Simulation summary

sodium dysprosium sulfide NaDyS2 (R-3m, rhombohedral)
functional: DFT-PBEsol
density of states N(E) averaged over approximately EF ± 0.2 eV: 1.471 states/eV per atom
mean Fermi speed: 0.460 10⁵ m/s
spin polarization ratio near the Fermi energy: -100 %
highest spin moment of any atom: 4.821 Bohr magnetons